{"compound": "ordered In₀.₂Sc₀.₈N", "space_group": "#87", "method": "r²SCAN+D3(BJ)-ATM", "remark": "without LO-TO splitting", "highest phonon wavenumber at q = 0 (without LO–TO splitting) [cm⁻¹]": 566}